DFT results

Calculations on interstitial hydrogen (H_i) in Bi4(P2Se6)3 (space group P-1, #2) with r²SCAN+rVV10 with HSE06 band edges yield a (+/-) charge transition level above the VBM of 1.39 eV and a (+/-) charge transition level below the CBM of 0.65 eV.
Calculations on the (001) surface of yttrium bismuth oxide (Y3BiO3) (space group C2/m, #12) (Y termination above O) with DFT (r2SCAN) yield an outward displacement of the outermost Y atoms relative to the slab centre of -0.38 Å.
Calculations on ordered Sr0.5Ca0.5N(001) surface (space group C2/m, #12) (Ca termination above N, from the bulk band edges) with hybrid DFT (HSE06) yield an ionization potential (IP) of 2.32 eV.
With r²SCAN with HSE06 band edges, we obtain for chlorine on the oxygen site (ClO) in ordered Ge0.25Si0.75O2 (space group P3221, #154) (6c position, (x, y, z) = (0.06, 0.85, 0.56)) a zero-phonon energy for hole capture at a centre of charge 0 of 4.28 eV, a reorganisation energy λ for hole capture by a centre of charge 0 of 2.39 eV, a mean phonon energy ħω for hole capture at q = 0 of 48 meV, a classical hole capture barrier (q = 0) of 0.37 eV, a luminescence band maximum for radiative capture of a hole by the defect with charge 0 of 1.89 eV and a full width at half maximum of the emission band at 300 K for hole capture at charge 0 of 0.93 eV.
With r²SCAN with HSE06 band edges, we obtain for chlorine on the oxygen site (ClO) in strontium beryllium oxide (SrBe3O4) (space group P-62c, #190) (defect at 2d (2/3, 1/3, 0.25), optimal synthesis conditions for its formation) a ΔEf(q = +1) with the Fermi energy at the VBM of -1.61 eV.
Calculations on Yb2(C2O4)(HPO3)2·4H2O(010) surface (space group P-1, #2) (H termination above O, O, H, H and P) with DFT (r2SCAN) yield a computed E_gap at the surface of 0.89 eV.
Calculations on interstitial hydrogen (H_i) in cadmium diphosphide (space group I4122, #98) (defect formation energy minimized over growth conditions) with r²SCAN with HSE06 band edges (remark: further charges may be stable) yield a formation energy (EF = Eg/2) of 1.18 eV.
With r²SCAN+U, we obtain for CrSiF6(10-1) surface (space group P-1, #2) (F termination above F and F, from the bulk band edges) an ionization potential (IP) of 5.65 eV.
With DFT (r2SCAN), we obtain for a neutral germanium vacancy (VGe) in iron germanide (Fe6Ge5) (space group C2/m, #12) (Wyckoff 4i, x = 0.15, y = 0, z = 0.11, germanium-rich growth) (remark: ends as Fe on Ge's site beside a vacancy of Fe) an E_f (unrelaxed) of 1.48 eV and a change in net magnetic moment of 3 μB.
Calculations on the (11-1) surface of LuWO4 (space group P2/c) (ending in O over 2 O, from the bulk band edges) with r²SCAN+U yield an EA of 3.58 eV.
Calculations on the (31-2) surface of iron germanide (Fe3Ge4) (space group C2/m, #12) (Ge termination above Fe) with DFT (r2SCAN) yield a work function Φ of 4.47 eV.
With r²SCAN+rVV10, we obtain for Y4PTe3(110) surface (space group Cmmm, #65) (a half-occupied layer of Te termination above Y) a work function Φ of 4.54 eV.